Calculated properties

compound, symmetry, system, method, isotropic surface stress f (tensile positive) [N/m]
S₂Sb (311̄), "C2/m, no. 12", "outermost layer S, subsurface Sb", r2SCAN+rVV10, -0.3
AuSn (100), "P2₁/m, no. 11", "outermost layer Sn, subsurface Au", r²SCAN, 1.1
ordered SrSn₀.₅Ge₀.₅ (001), "P2₁/m, no. 11", "outermost layer Sr, subsurface Sn", r²SCAN, 0.6
O₁₂Ta₂Y₅ (100), "C2/m, no. 12", "outermost layer Y, subsurface Y and 2 O", r²SCAN, -0.6
Al₂Ba₃P₄ (001), "Pnma, no. 62", "outermost layer P, subsurface 2 Al", r2SCAN+rVV10, -0.3
AlB2-type scandium diboride (0001), "P6/mmm, no. 191", "outermost layer a half layer of Sc, subsurface 2 B", r²SCAN, 2.4
bcc Fe, Im-3m, "(100) surface, ending in Fe over Fe", r²SCAN, 2.2
YCuP2, P4/nmm, "(100) surface, ending in YCuP2 over YCuP2", r²SCAN, 0.3
BaP₂Rh₂ (103), "I4/mmm, no. 139", "outermost layer Rh, subsurface P", r²SCAN, -0.1
La2Pd2Bi, P4/mbm, "(100) surface, ending in half a plane of Bi over Pd", r2SCAN+rVV10, 1.3
CaCu3O4, Pm-3n, "(111) surface, ending in half a plane of Ca over Cu3O4", r²SCAN, 1.1
SrIrIn6, Pmma, "(011) surface, ending in In over In and SrIn2", r²SCAN, 1.1
Au₂GaY (101̄2), "P6₃/mmc, no. 194", "outermost layer a half layer of Au, subsurface YAu", r²SCAN, 0.5
CsO₂PS (001), "P1̄, no. 2", "outermost layer S, subsurface Cs", r2SCAN+rVV10, 0.1
Ti6Ga2O, Fm-3m, "(110) surface, ending in 2 Ti over Ti2Ga2O", r²SCAN, 1.0
C₃Ca₄N₂Ni₃ (001), "C2/m, no. 12", "outermost layer Ca, subsurface N", r²SCAN, -0.7
PdSn4, Ccce, "(010) surface, ending in 2 Sn over Pd", r²SCAN, -0.9
Ag₄CuF₅ (100), "I4/m, no. 87", "outermost layer F, subsurface Ag", r²SCAN, 0.9
AlNi₅Zn₂ (101), "I4/mmm, no. 139", "outermost layer a half layer of Ni, subsurface Ni and Zn", r²SCAN, 1.6
Co₂Pt (112̄), "C2/m, no. 12", "outermost layer Co₂Pt, subsurface Co₂Pt", r²SCAN, 2.6
IrSnY (100), "Pnma, no. 62", "outermost layer Y, subsurface Sn", r²SCAN, 1.4
W5Si3-type Cr₅Si₃ (101), -, "outermost layer Cr, subsurface Si", r²SCAN, -1.2
GdNiSb₂ (100), "P4/nmm, no. 129", "outermost layer GdNiSb₂, subsurface GdNiSb₂", r²SCAN, 1.2
Aurivillius-phase barium bismuth niobate (110), -, "outermost layer a half layer of O, subsurface BaBi₂Nb₂O₃", r²SCAN, -1.7